Calculated properties

formula & symmetry & system & theory & result \\
\hline
FeV2S4 & C2/m & (20-1) surface, ending in S over VS & DFT (r2SCAN) & S surface-atom displacement along the outward normal, referenced to the slab center 0.09 angstrom \\
Ca₂Pd₂In & C2/c, No. 15 & (110) slab, terminated by a half-occupied layer of Ca over Pd & DFT (r2SCAN) & Ca surface-atom displacement along the outward normal, referenced to the slab center -0.27 angstrom \\
double perovskite Cs₂NaBiF₆ & - & (111) slab, terminated by a half-occupied layer of Na over CsF₃ & DFT (r2SCAN) & Na surface-atom displacement along the outward normal, referenced to the slab center -0.29 angstrom \\
antiperovskite Fe₃RhN & - & (110) slab, terminated by a half-occupied layer of Fe over FeRhN & DFT (r2SCAN) & Fe surface-atom displacement along the outward normal, referenced to the slab center -0.20 angstrom \\
CsTa(PO₄)₂ & C2/m, No. 12 & (101) slab, terminated by O over O and 2 O & DFT (r2SCAN) & O surface-atom displacement along the outward normal, referenced to the slab center -0.31 angstrom \\
TiNiSi-type LaPtSn & Pnma & (101) surface, ending in La over LaPt & DFT (r2SCAN) & La surface-atom displacement along the outward normal, referenced to the slab center -0.19 angstrom \\
MoPt3Si4 & Pnma & (100) surface, ending in 0.5 Pt (out of MoPt3) over 0.5 Si (out of 2 Si), 1.5 Si (out of 2 Si), MoPt2.5 (out of MoPt3) and 2 Si & DFT (r2SCAN) & Pt surface-atom displacement along the outward normal, referenced to the slab center -0.29 angstrom \\
Al₂IrO₆ & P4₂/mnm, No. 136 & (100) slab, terminated by O (out of 3 O) over 2 O (out of 3 O) and Al₂Ir & DFT (r2SCAN) & O surface-atom displacement along the outward normal, referenced to the slab center 0.00 angstrom \\
ScAl₂F₉ & P-3m1, No. 164 & (10-10) slab, terminated by a half-occupied layer of F over AlF, 2 F and ScF & DFT (r2SCAN) & F surface-atom displacement along the outward normal, referenced to the slab center 0.39 angstrom \\
tetragonal lanthanum vanadate & - & (101) slab, terminated by La over 2 O & DFT (r2SCAN) & La surface-atom displacement along the outward normal, referenced to the slab center -0.29 angstrom \\
SrGeOSe2 & P212121 & (011) surface, ending in Sr over Se & DFT (r2SCAN) & Sr surface-atom displacement along the outward normal, referenced to the slab center -0.30 angstrom \\
C₂H₆KN₄O₄P & Fdd2, No. 43 & (110) slab, terminated by H over O, N, C (out of CH₂), 2 H (out of CH₂), H, ON, OH₂, 2 N and O & r2SCAN+rVV10 & H surface-atom displacement along the outward normal, referenced to the slab center 0.18 angstrom \\
zirconium germanate & I4₁/amd, No. 141 & (100) slab, terminated by O over ZrGeO₂ & DFT (r2SCAN) & O surface-atom displacement along the outward normal, referenced to the slab center -0.06 angstrom \\
PrVGe₃ & P6₃/mmc, No. 194 & (0001) slab, terminated by a half-occupied layer of V over PrGe₃ & DFT (r2SCAN) & V surface-atom displacement along the outward normal, referenced to the slab center -0.33 angstrom \\
titanium diantimonide & I4/mcm, No. 140 & (101) slab, terminated by Sb over Ti & DFT (r2SCAN) & Sb surface-atom displacement along the outward normal, referenced to the slab center -0.02 angstrom \\
zinc-blende ZnSe & F-43m, No. 216 & (100) slab, terminated by a half-occupied layer of Zn over Se & DFT (r2SCAN) & Zn surface-atom displacement along the outward normal, referenced to the slab center -1.20 angstrom \\
CoPdSb₂ & P-3m1, No. 164 & (10-11) slab, terminated by a half-occupied layer of Co over Sb & DFT (r2SCAN) & Co surface-atom displacement along the outward normal, referenced to the slab center -0.25 angstrom \\
CuSnIrS4 & Imma & (100) surface, ending in half a plane of Sn over S & DFT (r2SCAN) & Sn surface-atom displacement along the outward normal, referenced to the slab center 0.28 angstrom \\
Ba2IrO5 & Pnma & (100) surface, ending in Ba (out of BaIr) over 2 O, O, Ir (out of BaIr) and BaO & DFT (r2SCAN) & Ba surface-atom displacement along the outward normal, referenced to the slab center -0.15 angstrom \\
CaRh₃B₂ & P6/mmm, No. 191 & (0001) slab, terminated by a half-occupied layer of Rh over CaB₂ & DFT (r2SCAN) & Rh surface-atom displacement along the outward normal, referenced to the slab center -0.23 angstrom \\
bcc cesium & - & (100) slab, terminated by Cs over Cs & DFT (r2SCAN) & Cs surface-atom displacement along the outward normal, referenced to the slab center -0.13 angstrom \\
InGeSe3 & P-31m & (10-12) surface, ending in Se over Se, InGe, Se and Se & r2SCAN+rVV10 & Se surface-atom displacement along the outward normal, referenced to the slab center -0.06 angstrom \\
SmRhZn & Pnma, No. 62 & (001) slab, terminated by Sm over Rh & DFT (r2SCAN) & Sm surface-atom displacement along the outward normal, referenced to the slab center -0.13 angstrom \\
inverse spinel magnesium gallate & P4₁22, No. 91 & (110) slab, terminated by a half-occupied layer of Ga over MgGaO₄ and Ga & DFT (r2SCAN) & Ga surface-atom displacement along the outward normal, referenced to the slab center -0.86 angstrom \\
TiFe & Pm-3m & (100) surface, ending in half a plane of Fe over Ti & DFT (r2SCAN) & Fe surface-atom displacement along the outward normal, referenced to the slab center -0.30 angstrom \\
ZrVP & Pnma, No. 62 & (100) slab, terminated by P over V & DFT (r2SCAN) & P surface-atom displacement along the outward normal, referenced to the slab center -0.10 angstrom \\
Mg₅In₆Sn & Immm, No. 71 & (011) slab, terminated by a half-occupied layer of Sn over In & DFT (r2SCAN) & Sn surface-atom displacement along the outward normal, referenced to the slab center -0.21 angstrom \\
LuMoO₄ & C2/c, No. 15 & (11-1) slab, terminated by a half-occupied layer of O over Mo & r2SCAN+U & O surface-atom displacement along the outward normal, referenced to the slab center 0.68 angstrom \\
platinum monoboride & I4/mmm, No. 139 & (001) slab, terminated by B over 2 Pt & DFT (r2SCAN) & B surface-atom displacement along the outward normal, referenced to the slab center -0.13 angstrom \\
Au & Fm-3m & (100) surface, ending in Au over Au & DFT (r2SCAN) & Au surface-atom displacement along the outward normal, referenced to the slab center -0.04 angstrom \\
Na₄CoO₄ & P-1, No. 2 & (110) slab, terminated by Na over O & r2SCAN+U & Na surface-atom displacement along the outward normal, referenced to the slab center -0.62 angstrom \\
Ba₂CaReO₆ & P-1, No. 2 & (100) slab, terminated by a half-occupied layer of Ca over BaO₂ & DFT (r2SCAN) & Ca surface-atom displacement along the outward normal, referenced to the slab center -0.15 angstrom \\